near-interfacial V_O in an amorphous ZrO<sub>2</sub>/Al<sub>2</sub>O<sub>3</sub> bilayer, both layers amorphous, 3.0 Å from interface 1 in a-Al<sub>2</sub>O<sub>3</sub>, coordinated by 3 Al | HSE (remark: one site in one model; a metastable level; the glass itself may hold the carrier; not converged with the cell's size; a lower structure may be missing; this method missed its lab check; includes rebonding) | vertical charge transition level above the VBM of amorphous ZrO<sub>2</sub> (charge +1 → +2): 1.95 eV | E(q = +2, geometry of q = +1) − E(q = +2, relaxed geometry): 2.84 eV | ΔQ (+2/+1): 10.4 amu^½ Å